CdHfLi2MgO5 in Cm by HSE06 -> computed minimum direct energy gap 4.46 eV, computed E_g^SOC 4.43 eV
GaMo2Ti in Fm-3m by r2SCAN -> magnetic moment 0.41 μB/atom
Cr2RuSb6 in Pnnm by r²SCAN+rVV10 -> density ρ 7.77 g/cm^3, energy above the convex hull of competing phases 27 meV atom⁻¹, atomization energy per atom 3.58 eV/atom
Ca3La12N15Ni5 in P2 by r2SCAN -> density ρ 6.29 g/cm^3, energy above the convex hull of competing phases 23 meV atom⁻¹, atomization energy per atom 5.47 eV/atom, DOS(E_F) 0.28 per eV per atom
GaKSe2 in C2/c by r²SCAN+rVV10 -> formation energy per atom -1.08 eV/atom
Cr2GeO5 in P-1 by r²SCAN+U+rVV10 -> formation energy per atom -2.18 eV/atom
Be3Mo4N8Zn in Cm by PBEsol -> rigidity modulus 150 GPa, Young's modulus (Y) 382 GPa
SiTe2 in I-42d by r²SCAN+rVV10 -> formation energy per atom -0.08 eV/atom
Al2BeInN5Si(101) slab in P1 by r2SCAN (remark: may be polar) -> surface energy 2.01 J m⁻²
perovskite cerium tantalum nitride in Pnma by B3LYP -> computed bandgap energy 1.55 eV
In3O6Sc in R3 by r2SCAN -> magnetic moment 0.00 μB/atom
BaMoO3 in P63/mmc by r2SCAN -> rigidity modulus 67 GPa, Young's modulus (Y) 172 GPa; vs measured: BaMoO3 (cubic perovskite, Pm-3m): shear modulus 94 GPa
GeMnS3 in C2/c by r²SCAN+rVV10 -> atomic volume 20.3 A^3/atom
AlFe5Mo2O12 in R3 by r²SCAN+U -> computed bandgap energy 1.56 eV
CaTe4Y2 in P2/m by r²SCAN+rVV10 -> formation energy per atom -1.74 eV/atom
N6Ti3V2Zn in Pc by r2SCAN -> magnetic moment 0.00 μB/atom
O4Sn2Ti in P42/mbc, NM calculation by r²SCAN+rVV10 -> formation energy per atom -2.26 eV/atom
FeSc2(11-1) slab in P-1 by r2SCAN -> surface energy 1.52 J m⁻²
AlNTi in R3m by r2SCAN (remark: the magnetic order is undecided) -> magnetic moment 0.05 μB/atom
lanthanum fluoride in Pnma by DD-RSH-CAM with spin-orbit coupling -> computed lowest direct band-to-band transition energy minus band gap in DD-RSH-CAM 0.00 eV
Cu3Pd4V in Im-3m, double counting: fixed, bands: r2scan, kelvin: 600 by r²SCAN+DMFT at 600 K with a fixed double counting, paramagnetic -> DMFT gap in the paramagnetic phase 0.0 eV, maximum persistent local magnetic moment along one axis in the paramagnetic state (DMFT) 2.10 Bohr magnetons, maximum instantaneous local moment along a single axis (DMFT) 2.55 Bohr magnetons
Au5PPt4 in C2/m by r2SCAN -> formation energy per atom -0.14 eV/atom
AlMgN3Sr2 in P21/c by r2SCAN -> computed minimum direct energy gap 2.43 eV
Sc6MnNi in Aea2 by r2SCAN -> atomic volume 21.9 A^3/atom